Simulation summary

* F6 Fe1 V1 (#148), -1% biaxial strain in the (0001) plane: MACE-MPA-0 (machine-learned potential) frequency of the lowest Γ-point optical mode (negative values denote imaginary frequencies) 58.33 cm-1
* Al2 Ga3 P3 Sb2 (#44), -1% biaxial strain in the (001) plane: PBEsol frequency of the lowest Γ-point optical mode (negative values denote imaginary frequencies) 43.64 cm-1
* Mn1 Ni5 (#65), +2.25% shear strain between [100] and [010]: r2SCAN frequency of the lowest Γ-point optical mode (negative values denote imaginary frequencies) 187.4 cm-1
* Ga2 N1 P1 (#123), +1.2% biaxial strain in the (001) plane: HSE06 frequency of the lowest Γ-point optical mode (negative values denote imaginary frequencies) -278.8 cm-1
* Ca1 K1 Sb1 (#129): PET-MAD-S 1.6 (machine-learned potential) frequency of the lowest Γ-point optical mode (negative values denote imaginary frequencies) 58.20 cm-1
* Bi1 I1 O2 Zn1 (#107): MACE-MPA-0 (machine-learned potential) frequency of the lowest Γ-point optical mode (negative values denote imaginary frequencies) 33.18 cm-1
* Bi1 Cl6 K2 Li1 (#146): PBEsol frequency of the lowest Γ-point optical mode (negative values denote imaginary frequencies) 32.59 cm-1
* Hf2 O1 Ti2 (#123): r2SCAN frequency of the lowest Γ-point optical mode (negative values denote imaginary frequencies) 132.2 cm-1
* Co1 Si2 W1 Zr1 (#119), +3% biaxial strain in the (110) plane: r2SCAN frequency of the lowest Γ-point optical mode (negative values denote imaginary frequencies) 111.1 cm-1
* BiF3 (Cmcm): vdW-DF-C09 frequency of the lowest Γ-point optical mode (negative values denote imaginary frequencies) 45.48 cm-1
* Hf1 Pt2 S5 Se1 (#156): r²SCAN+D3(BJ) frequency of the lowest Γ-point optical mode (negative values denote imaginary frequencies) 22.05 cm-1
* Al1 As1 Ga3 P1 Sb2 (#6): LDA frequency of the lowest Γ-point optical mode (negative values denote imaginary frequencies) 50.30 cm-1
* Si7 Sn3 (#119), +1.5% uniaxial strain along [110]: PBEsol frequency of the lowest Γ-point optical mode (negative values denote imaginary frequencies) 31.05 cm-1
* Bi1 Hg1 Na1 S4 (#82): PBEsol frequency of the lowest Γ-point optical mode (negative values denote imaginary frequencies) 29.24 cm-1
* Sr3Zn3BiAs2H3 (R3), at 2.5 GPa: HSE06 frequency of the lowest Γ-point optical mode (negative values denote imaginary frequencies) 72.28 cm-1
* H6 Pt1 Zn1 (#148): SevenNet-l3i5 (machine-learned potential) frequency of the lowest Γ-point optical mode (negative values denote imaginary frequencies) 53.46 cm-1
* Hf2 O8 Pb1 Si1 (#35): PET-OMat-S (machine-learned potential) frequency of the lowest Γ-point optical mode (negative values denote imaginary frequencies) 68.28 cm-1, lattice thermal conductivity at room temperature, averaged over x, y and z 5.182 W/mK, κ_l,avg (300 K, no isotope scattering) 5.192 W/mK
* O2 Sc1 Y1 (#166), at 12 GPa: HISS frequency of the lowest Γ-point optical mode (negative values denote imaginary frequencies) 153.1 cm-1
* Bi1 In1 O2 Y6 (#225), +0.5% uniaxial strain along [110]: r2SCAN frequency of the lowest Γ-point optical mode (negative values denote imaginary frequencies) 61.65 cm-1
* Cu1 Mg2 Zr1 (#139): HSE06 frequency of the lowest Γ-point optical mode (negative values denote imaginary frequencies) 82.96 cm-1
* nitrogen(IV) oxide (NO2) (#204), at 3 GPa: r²SCAN+D3(BJ) frequency of the lowest Γ-point optical mode (negative values denote imaginary frequencies) 88.83 cm-1
* Au5 Tl1 (#65): r2SCAN frequency of the lowest Γ-point optical mode (negative values denote imaginary frequencies) 20.10 cm-1
* Cr2 In1 (#139): PBEsol frequency of the lowest Γ-point optical mode (negative values denote imaginary frequencies) 164.5 cm-1
* Ba2Sr2InGa3Al4 (I4mm): r2SCAN frequency of the lowest Γ-point optical mode (negative values denote imaginary frequencies) 66.10 cm-1